DFT results

ordered TiPtS0.5Se3.5 [P3m1], neutral antisite S on the Se sublattice (site 4 of 7), 36-atom cell by r²SCAN+D3(BJ) -> average nearest-neighbor outward relaxation at the defect site -0.040 Å, maximum atomic displacement in the host lattice 0.045 Å
Al5Ni2RuTi2 [P4/mmm], (101) facet, 5.7 Å film by r2SCAN -> D(E) averaged from about 0.2 eV below to about 0.2 eV above EF 0.659 states/eV per atom